Sb_2O≡Ga• centre near the interface of Al<sub>2</sub>O<sub>3</sub> on Ga-terminated GaSb(001), 0.2 Å into the GaSb from interface 1, the upper cation-terminated (001) face of GaSb against Al2O3, total charge 0, reaction: Ga• + HF → Ga-F + H by HISS (remark: one path at one site in one model; an end point may not be fully relaxed; not checked against measurements) -> ΔE(∞), reactants and products each at infinite separation 0.56 eV
Si dangling bond back-bonded to two Si and one O near the HfO<sub>2</sub>/Si(001) interface, 0.4 Å into the Si from interface 1, the upper (001) face of Si against HfO2, total charge 0, reaction: Si• + HCl → Si-Cl + H by r²SCAN (remark: one path at one site in one model; not checked against measurements) -> ΔE(∞), reactants and products each at infinite separation 0.63 eV
Si₂Ge≡Ge• centre near the SiO<sub>2</sub>/relaxed Si<sub>0.5</sub>Ge<sub>0.5</sub>(001) interface, 0.9 Å into the Si0.5Ge0.5 from interface 1, total charge 0, reaction: Ge• + HCl → Ge-Cl + H by HISS (remark: one path at one site in one model; an end point may not be fully relaxed; not checked against measurements) -> ΔE(∞), reactants and products each at infinite separation 1.08 eV
SiO<sub>2</sub> layer on Si<sub>0.75</sub>Ge<sub>0.25</sub>(110) strained to match silicon in-plane, Si dangling bond (backed by three Si, a centre of the Pb family) near the interface, 0.9 Å into the Si0.75Ge0.25 from interface 1, total charge 0, reaction: Si• + HF → Si-F + H by RPBE (remark: one path at one site in one model; not checked against measurements) -> ΔE(∞), reactants and products each at infinite separation 0.55 eV
N3≡Ga• dangling bond near the SiO<sub>2</sub>/Al<sub>0.25</sub>Ga<sub>0.75</sub>N polar-face interfaces, 0.6 Å into the Al0.25Ga0.75N from interface 1, the metal face, (0001), of Al0.25Ga0.75N against SiO2, total charge 0, reaction: Ga• + H2 → Ga-H + H by r²SCAN+rVV10 (remark: one path at one site in one model; not checked against measurements) -> ΔE(∞), reactants and products each at infinite separation 1.26 eV
SiO<sub>2</sub>/Si(001) (model 2), Si dangling bond (backed by three Si, a model of the Pb1 centre) near the interface, 1.1 Å into the Si from interface 2, total charge 0, reaction: Si• + H2 → Si-H + H by HSE06 (remark: one path at one site in one model; this method missed its lab check) -> ΔE(∞), reactants and products each at infinite separation 1.23 eV
Si dangling bond back-bonded to two Si and one O near the Al<sub>2</sub>O<sub>3</sub>/Si(001) interface, 0.6 Å into the Si from interface 1, the upper (001) face of Si against Al2O3, total charge 0, reaction: Si-H + HCl → Si-Cl + H2 by r²SCAN+rVV10 (remark: one path at one site in one model; not checked against measurements) -> ΔE(∞), reactants and products each at infinite separation -0.45 eV
Si(001)/Si<sub>2</sub>N<sub>2</sub>O interface, Si dangling bond (backed by three Si, a centre of the Pb family) near the interface, 0.8 Å into the Si from interface 1, total charge 0, reaction: Si• + HF → Si-F + H by r²SCAN (remark: one path at one site in one model; an end point may not be fully relaxed; not checked against measurements) -> ΔE(∞), reactants and products each at infinite separation 0.49 eV
a Si dangling bond (backed by two Si and one O) near the interface of Al2O3/SiO2 on Si(001), 0.5 Å into the Si from interface 1, the upper (001) face of Si against SiO2, total charge 0, reaction: Si• + H2 → Si-H + H by RPBE (remark: one path at one site in one model; the same calculation in HSE06 missed its lab check) -> ΔE(∞), reactants and products each at infinite separation 1.13 eV
a Ge dangling bond (backed by two Ge and one Si) near the interface of SiO2 on relaxed Si0.25Ge0.75(001), 0.5 Å into the Si0.25Ge0.75 from interface 2, total charge 0, reaction: Ge• + H2 → Ge-H + H by HSE06 (remark: one path at one site in one model; this method missed its lab check) -> ΔE(∞), reactants and products each at infinite separation 1.26 eV
As_2O≡Ga• centre near the interface of Al<sub>2</sub>O<sub>3</sub> on Ga-terminated GaAs(001), 0.5 Å into the GaAs from interface 2, the lower cation-terminated (001) face of GaAs against Al2O3, total charge 0, reaction: Ga• + H2 → Ga-H + H by HSE06 (remark: one path at one site in one model; not checked against measurements) -> ΔE(∞), reactants and products each at infinite separation 1.31 eV
Si dangling bond (three Si back bonds) near the interface of HfO<sub>2</sub>/SiO<sub>2</sub>/Si(001), 0.6 Å into the Si from interface 4, the lower (001) face of Si against SiO2, total charge 0, reaction: Si• + H2 → Si-H + H by r²SCAN (remark: one path at one site in one model; an end point may not be fully relaxed; the same calculation in HSE06 missed its lab check) -> ΔE(∞), reactants and products each at infinite separation 1.35 eV